Task: estimate the DFT (r2SCAN) result for Mn3Al4Cr2O12 (I41/amd).
Answer: energy of formation -2.7 eV/atom

Task: estimate the r2SCAN+rVV10 result for monoclinic LaTa3W2MoS12 (P21/m).
Answer: energy of formation -1.3 eV/atom

Q: What does r2SCAN+rVV10 give for Na3Sn2GeP3 (P31m)?
A: The energy of formation is -0.4 eV/atom.

Task: estimate the r2SCAN+rVV10 result for orthorhombic CsY2CuSe4 (Cmcm).
Answer: energy of formation -1.8 eV/atom

Task: estimate the DFT (r2SCAN) result for triclinic ScHf7N10 (P1).
Answer: energy of formation -1.9 eV/atom

Q: What does DFT (r2SCAN) give for LiNi3O4 (Pm-3m)?
A: The energy of formation is -1.3 eV/atom.

Q: What does r2SCAN+rVV10 give for triclinic Zn2Be8Se7S3 (P1)?
A: The energy of formation is -1.0 eV/atom.

Q: What does r2SCAN+rVV10 give for tetragonal CsRh4Zn2As2 (P4/mmm)?
A: The energy of formation is -0.5 eV/atom.

Task: estimate the DFT (r2SCAN) result for monoclinic Bi16NiPtTi14O56 (C2).
Answer: energy of formation -2.2 eV/atom

Task: estimate the DFT (r2SCAN) result for trigonal Sr9Lu3ScGa2O18 (P-3c1).
Answer: energy of formation -3.1 eV/atom

Q: What does DFT (r2SCAN) give for tetragonal Ba2Nb7O8F2 (I4/mmm)?
A: The energy of formation is -2.6 eV/atom.

Q: What does DFT (r2SCAN) give for cubic Ni2ZnGa (Fm-3m)?
A: The energy of formation is -0.3 eV/atom.

Task: estimate the DFT (r2SCAN) result for tetragonal SiSe2 (silicon diselenide) (I41/acd).
Answer: energy of formation -0.5 eV/atom
In the lab, SiSe2 (phase not stated) shows a formation enthalpy of -177.6 kJ/mol, or -0.6136 eV/atom (single crystal, 298.15 K, fluorine combustion calorimetry).

Task: estimate the DFT (r2SCAN) result for hexagonal MgTaN2 (P63/mmc).
Answer: energy of formation -1.1 eV/atom

Q: What does DFT (r2SCAN) give for tetragonal LaNi2GeSb (P4/nmm)?
A: The energy of formation is -0.8 eV/atom.

Task: estimate the DFT (r2SCAN) result for rhombohedral CoSbS3 (R-3).
Answer: energy of formation -0.3 eV/atom

Q: What does r2SCAN0 give for orthorhombic strontium hafnate (Pnma)?
A: The energy of formation is -3.7 eV/atom.
In experiments on it, the formation enthalpy is -426.26 kcal/mol, or -3.6969 eV/atom (298 K).

Q: What does DFT (PBEsol) give for HfTiNbC3 (Imm2)?
A: The energy of formation is -0.8 eV/atom.

Task: estimate the HSE06+D3 result for orthorhombic RuMo17S36 (Amm2).
Answer: energy of formation -0.9 eV/atom

Task: estimate the DFT (r2SCAN) result for orthorhombic Ba3PO2N2H (Pnma).
Answer: energy of formation -1.8 eV/atom

Q: What does DFT (r2SCAN) give for triclinic Sc4Nb4F27 (P-1)?
A: The energy of formation is -3.7 eV/atom.

Q: What does r2SCAN+rVV10 give for Gd8O11(O2) (P2/m)?
A: The energy of formation is -3.5 eV/atom.

Q: What does hybrid DFT (HSE06) give for tetragonal Ba3Sc2O5F2 (I4/mmm)?
A: The energy of formation is -3.5 eV/atom.

Task: estimate the DFT (r2SCAN) result for tetragonal NaSrTeF (P4/nmm).
Answer: energy of formation -2.5 eV/atom